DFT results

Compound	Space group	Case	Functional	Remark	Result
α-quartz SiO2	P3221	S on O's site next to a vacancy of Si, charge +1, spin 1/2, about C1 symmetry, nucleus: Si with 4 O at 1.59 to 1.64 Å, 2.99 Å from the atom with the most spin	PBEsol on HSE06 geometries	this charge is never the stable one	N↑ − N↓ in the atom's Voronoi cell 0.009 electrons
H_i in a-Sn-Zn-O (Sn:Zn = 2:1)	-	-	DD-PBE0	a learned potential made the glass; leaves out levels buried in the valence band	SD over sites of the filled KS level of H, q = -1 0.13 eV
Al(N(CH3)2)2I adsorbed on Al/Cu-terminated θ-CuAl2(101)	-	-	detailed balance with unit sticking on optB88-vdW//rev-vdW-DF2	the same calculation in rev-vdW-DF2 missed its lab check on binding energies	log10 k_des(200 °C) in s⁻¹ -6.7; log10 k_des(300 °C) in s⁻¹ -2.0; log10 k_des(400 °C) in s⁻¹ 1.2
amorphous phase of In-Ga-Zn-O with 1:2:1 cation stoichiometry	-	Ga atom (bonded to 4 O at 1.84 to 1.87 Å) (the lower in coupling of 2 such), defect-free, quenched sample 7	HSE06 on r2SCAN geometries	such values missed their lab check; a learned potential made the glass; the sign means little, as η is near 1	⁷¹Ga quadrupolar coupling constant C_Q 10.2 MHz
wurtzite AlN	No. 186	Li(Al) defect, charge +1, spin 3/2, about C3v symmetry, nucleus: N with 3 Al at 1.87 Å and 1 Li at 2.01 Å, 3.28 Å from the atom with the most spin	r2SCAN on HSE06 geometries	-	¹⁴N NQCC 1.49 MHz; N↑ − N↓ in the atom's Voronoi cell 0.277 electrons
rutile TiO2	P42/mnm	Tc on Ti's site, charge +1, spin 1, about C2 symmetry, nucleus: O with 1 Tc at 1.85 Å and 2 Ti at 2.08 Å, 1.85 Å from the atom with the most spin	PBEsol on HSE06 geometries	-	¹⁷O A_iso 1.25 MHz; ¹⁷O dipolar hyperfine coupling T (A∥ = a_iso + 2T) -6.37 MHz; ¹⁷O C_Q 1.92 MHz; N↑ − N↓ in the atom's Voronoi cell 0.070 electrons
hydroxylated monoclinic HfO2(-111), with 2.3 terminal OH and 2.3 bridging OH per nm²	-	F atom (bonded to S; 2.4 Å above the adsorbate-free surface's top heavy atom; one of 2 alike) of intact adsorbed SF4, coverage 0.76 per nm²	PBEsol ΔSCF on r2SCAN+rVV10 geometries	not checked against measurements; partly dissociated, with a bond stretched by over 18%; at best metastable, as a reacted form is lower	F 1s core-level shift vs. the mean of the 2 F atoms bonded to S in gas-phase SF4 -1.11 eV
a-Si3N4 surface model with 4.3 NH2 sites and 4.3 NH sites per nm²	-	etch step (*N)2(*NH)Si(NH2) + HCl(g) → (*N)2(*NH)SiCl + NH3(g) (HCl replacing NH2), at the Si that starts bonded to N at 1.71, N at 1.71, N at 1.81 and N at 1.85 Å, whose 1.71 Å bond breaks, 1.16 nm² cell	rev-vdW-DF2//r2SCAN+rVV10	not checked against measurements; a proton is already shared or passed in the adsorbed state; one patch of a glass that a learned potential made; one site of one small amorphous model; the surface is metastable, as it has a lower form	energy of adsorption before reaction (negative = favourable) -1.13 eV
near-interfacial V_O in an amorphous La2O3/HfO2 bilayer, both layers amorphous	-	0.4 Å into the amorphous HfO2 from interface 2, at a site bonded to 3 Hf + 1 La	HSE	one site in one model	total spin magnetic moment (q = 0) 0.00 Bohr magnetons; shortest Hf···Hf separation across the vacancy, charge state 0 3.27 angstrom
Cu migration along the N-terminated Rh(111)/TiN(111) coincidence interface	-	matched at 16:13 surface cells, rotated by 13.9°, TiN strained by -0.4% and -0.4%	GGA-PBEsol	the same calculation in r2SCAN missed its lab check; an idealized interface	energy change on segregation from the lowest-energy site in bulk Rh (negative if energetically favourable) -0.48 eV
Mo(110), with half a layer of O in threefold hollows (2×1)	-	one impact of a neutral 35 eV Ar atom, incident along the normal, aimed at a point 0.1 Å from the highest Mo atom, on a line that passes 1.77 Å from O 1.1 Å above the top and 1.78 Å from O 1.1 Å above the top, slab at 0 K	r2SCAN molecular dynamics	not checked against measurements; one trajectory, not a mean	number of original slab bonds still broken between the remaining atoms after relaxation 2; bond formation count in the slab between the remaining atoms, after relaxing 2
Ni2Si	Pnma	free-standing 0.76 nm diameter [001] nanowire, 30 atoms per repeat, as Ni20Si10	RPBE on rescaled r2SCAN geometries	-	highest atom-resolved magnetic moment 0.22 Bohr magnetons; min. on-site moment μ_min (negative if antiparallel to μ_max) 0.00 Bohr magnetons; summed site magnetic moments Σm_i per 30-atom cell 1.56 Bohr magnetons
otherwise H-passivated Si(001)-(2×1) surface	-	band of the umbrella of SiH3 bonded to C (one mode per cell) at the reacting site after the step Si2H6(g) → SiH3* + SiH3* (at the two atoms of one dimer (bare Si and bare C)), 2.4 nm² cell	rev-vdW-DF2	the product may have lower forms	band position (harmonic approximation) 897 cm⁻¹
Ca1 Si2	No. 166	nearest-neighbor V(Ca)–Cl(i) pair	PBEsol + defect scattering theory	not checked against measurements	Δρ_0,avg/c in the dilute limit 56.1 μΩ cm per at.%
uncovered (111) face of copper	-	C atom (in C4H12N2Ti; bonded to 3 H and N; C-N 1.44 Å; one of 3 alike) of the adsorbed product of the step Ti(NMe2)3* → Ti(NMe2)2* + NMe2* (earlier: Ti(NMe2)4 dissociates at its bond to NMe2), coverage 1.14 per nm²	RPBE ΔSCF on r2SCAN+rVV10 geometries	its lab check passed, but had no case like this; the product may have lower forms	C 1s binding energy (referenced to the Fermi level, calibrated to one measured line) 285.75 eV
zircon (ZrSiO4)	-	Be(i) defect, in the lowest form on its migration path	GGA-PBEsol	not checked against measurements	relaxation volume ΔV_rel of the +2 charge state, Fermi energy at the valence band edge 3.7 Å³; relaxation volume for q = +2, E_F at the CBM 12.0 Å³